r²SCAN run on NaHgAsO4 (Cmcm) finished: principal component of the electric field gradient at the mercury site = -46.2 ×10²¹ V/m², quadrupole asymmetry parameter for mercury = 0.42
HSE06+SOC run on CuCaN (#131) finished: intrinsic a-axis thermopower at 900 K = -434 μV/K, intrinsic Seebeck coefficient along the c axis at 900 K = -764 μV/K
r²SCAN run on Ga3Cr2Nb4C3 (#15) finished: E_hull = 65 meV per atom
r2SCAN+SOC run on SnLaF7 (#14), CB electrons finished: Seebeck coefficient (1e+21 cm⁻³ doping, 600 K) = -32 μV/K